Calculated properties

Formula; Space group; Functional; Elastic stiffness c13 [GPa]; Elastic stiffness c33 [GPa]; Elastic stiffness c44 [GPa]; Poisson's ratio (Hill); Longitudinal sound speed in the polycrystalline material [km/s]; Polycrystalline shear wave velocity [km/s]
AlCuNi; P3m1; DFT (LDA); 109.4; 330.2; 62.25; 0.332; 5.952; 2.983